Computed values

AlIn2LaS6 in C2/c was studied in DFT-HSE06, where its computed electronic band gap equals 3.01 eV. AlCu2Mg6 in Immm was studied in DFT-r2SCAN, where its computed electronic band gap equals 0.00 eV. Within r2SCAN+U shifted to the HSE06 gap, UHgBr6 in P-1 is found to have a long-wavelength refractive index of 2.05, an optical dielectric constant of 4.19, a RI at 589 nm of 2.15, a long-wavelength refractive-index anisotropy of 0.140, a birefringence value (Δn) at λ = 589 nm of 0.174 and an Abbe number of 12. Within DFT-r2SCAN, Ga4Au2Zr3 in C2/m is found to have a Drude plasma frequency of 3.31 eV, a v_F,rms of 4.10 ×10⁵ m/s, a product of resistivity and mean free path of 19.5 ×10⁻¹⁶ Ω m², a plasma frequency along the direction where it is lowest of 2.89 eV, a highest plasma frequency ω_p in any direction of 4.01 eV and a ρλ product along the best axis of 14.6 ×10⁻¹⁶ Ω m². Within DFT-r2SCAN, Zn6Mg5Sr3 in Immm is found to have a R(450 nm) of 61 %, a R(550 nm) of 65 %, a R(633 nm) of 66 % and a R(650 nm) of 67 %. LaTl2CsCl6 in R3 was studied in r2SCAN + SOC, where its r2SCAN gap with SOC equals 4.15 eV. Within r2SCAN+rVV10, OsBr4 in Pbca is found to have a 44 component of the elastic stiffness tensor in Voigt notation of 6.7 GPa, a 55 component of the elastic stiffness tensor in Voigt notation of 11.6 GPa and a 66 component of the elastic stiffness tensor in Voigt notation of 10.2 GPa. CoPd12Pt3 in P4/mmm was studied in DFT-r2SCAN, where its on-site magnetic moment m_Co equals 2.37 μB. TlBa3Br in P2_1/m was studied in r2SCAN+rVV10, where its ρλ product along the least favorable axis equals 142 ×10⁻¹⁶ Ω m² and its spin polarization of the current equals 21 %. LaYMg17 in R3m was studied in DFT-r2SCAN, where its 11 component of the elastic stiffness tensor in Voigt notation equals 84.5 GPa, its 12 component of the elastic stiffness tensor in Voigt notation equals 22.2 GPa, its 13 component of the elastic stiffness tensor in Voigt notation equals 16.6 GPa, its 33 component of the elastic stiffness tensor in Voigt notation equals 86.2 GPa, its 44 component of the elastic stiffness tensor in Voigt notation equals 29.9 GPa and its 14 component of the elastic stiffness tensor in Voigt notation equals -2.2 GPa. Within DFT-r2SCAN, In4CuIr in I4/mcm is found to have a color coordinate L* of 78, a redness (a*) of 7, a CIELAB b* of 7 and a chroma in the CIE L*a*b* colour space of 9. Zn7Pt3 in C2/m was studied in DFT-r2SCAN, where its real part of the relative permittivity at 633 nm equals -11 and its imaginary dielectric function ε_2(633 nm) equals 10. Within r2SCAN+rVV10, C17H15N3O3 in Cc is found to have a splitting of the top two valence bands of 0.00 eV. Sc2SbN in P4/nmm was studied in DFT-r2SCAN, where its EFG tensor eigenvalue V_zz for Sb equals 1.90 ×10²¹ V/m², its electric field gradient asymmetry η at the antimony nucleus equals 0.00, its Sb quadrupolar coupling magnitude equals 24.9 MHz, its highest Sb NQR frequency equals 7.47 MHz, its EFG tensor eigenvalue V_zz for N equals -1.00 ×10²¹ V/m² and its electric field gradient asymmetry η at the nitrogen nucleus equals 0.00. Rb3NaMg2Br8 in P-3m1 was studied in r2SCAN+rVV10, where its atomic volume equals 34.7 Å^3/atom. Within DFT-HSE06, UPb3Tl2S6 in C2/m is found to have a computed electronic band gap of 1.80 eV.